Calculated properties

compound, space group, system, theory, ΔHf of the defect at EF = E_VBM + Eg/2 in its most favorable growth limit [eV]
Al₃InP₄, P-43m, palladium on the aluminum site (Pd(Al)), "the study of a defect (r²SCAN, against HSE06's band edges)", 2.32